{"formula": "Fe₄CoPdNi₂", "sg": "Pm", "xc": "vdW-DF2", "DOS near E_F (about ±0.4 eV) [states/eV per atom]": 0.931, "DOS spin polarization near E_F [%]": -47.27, "largest local spin magnetic moment μ_spin [μ_B]": 2.658}
{"formula": "Nb₃Se₂", "case": "neutral vacancy on the Nb sublattice (V_{Nb}) (10-fold site) in a sheet, calculated in a cell of 45 atoms", "xc": "r2SCAN", "DOS near E_F (about ±0.4 eV) [states/eV per atom]": 0.402}
{"formula": "BaIrNiAs₂", "sg": "I-4m2", "case": "neutral vacancy on the Ni sublattice (V_{Ni}), calculated in a cell of 25 atoms", "xc": "PBEsol", "DOS near E_F (about ±0.4 eV) [states/eV per atom]": 0.744}
{"formula": "Ti₄MoRh₁₁", "sg": "P4/mmm", "case": "middle one of the dopant pairs", "xc": "HSE06", "DOS near E_F (about ±0.4 eV) [states/eV per atom]": 0.639}
{"formula": "Sc₄BiTe₃", "sg": "Pmmm", "xc": "r2SCAN", "DOS near E_F (about ±0.4 eV) [states/eV per atom]": 0.716}
{"formula": "Cr₄ZnC₂P", "sg": "P-6m2", "case": "Cd atom occupying a Zn lattice site (Cd_{Zn}), 1 out of 4", "xc": "HSE06", "DOS near E_F (about ±0.4 eV) [states/eV per atom]": 0.399, "DOS spin polarization near E_F [%]": 0.99, "total spin magnetic moment of the cell [μ_B]": 42.04, "largest local spin magnetic moment μ_spin [μ_B]": 2.606}
{"formula": "Ga₂Al₂N₃P", "sg": "R3m", "case": "Hg atom occupying an Al lattice site (Hg_{Al}) (3-fold site), 1 out of 8", "xc": "HSE06", "DOS near E_F (about ±0.4 eV) [states/eV per atom]": 0.040}
{"formula": "IrCoPt", "sg": "I4mm", "xc": "PBEsol", "DOS near E_F (about ±0.4 eV) [states/eV per atom]": 1.244, "largest local spin magnetic moment μ_spin [μ_B]": 1.578}
{"formula": "La2Y2LuP5", "sg": "C2/m", "xc": "TM", "DOS near E_F (about ±0.4 eV) [states/eV per atom]": 0.129}
{"formula": "BaGaGeSb₃", "sg": "P2₁/m", "xc": "MS2", "DOS near E_F (about ±0.4 eV) [states/eV per atom]": 0.199}
{"formula": "AsP", "sg": "P3m1", "case": "neutral vacancy on the As sublattice (V_{As}), calculated in a cell of 36 atoms", "xc": "r2SCAN+D3(BJ)", "DOS near E_F (about ±0.4 eV) [states/eV per atom]": 0.196}
{"formula": "VNi₇", "sg": "P-6m2", "case": "neutral vanadium-on-Ni antisite (site 1 of 3), calculated in a cell of 24 atoms", "xc": "r2SCAN", "DOS near E_F (about ±0.4 eV) [states/eV per atom]": 1.208}
{"formula": "6R-tantalum(IV) selenide", "case": "As atom occupying a Se lattice site (As_{Se}) (site 1 of 4), 1 out of 16", "xc": "rev-vdW-DF2", "remark": "doubtful: the cells may differ in a second way, such as a distortion that only some of them made, so their differences needn't come from the stated change", "DOS near E_F (about ±0.4 eV) [states/eV per atom]": 0.525}
{"formula": "MgY3Zn4", "sg": "R-3m", "case": "Mn substituting for Mg, 1 in 4", "xc": "r2SCAN", "DOS near E_F (about ±0.4 eV) [states/eV per atom]": 0.578, "DOS spin polarization near E_F [%]": -0.98, "total spin magnetic moment of the cell [μ_B]": 4.353, "largest local spin magnetic moment μ_spin [μ_B]": 4.471}
{"formula": "Pd₅PtGe₈", "sg": "P2/m", "xc": "PBEsol", "DOS near E_F (about ±0.4 eV) [states/eV per atom]": 0.361, "ΔH_mix relative to Pt₃Ge₄ (R-3m) and Pd₃Ge₄ (R-3m) [meV atom⁻¹]": -2.357}
{"formula": "YGa₆Al", "sg": "P4/mmm", "xc": "PBEsol", "DOS near E_F (about ±0.4 eV) [states/eV per atom]": 0.384}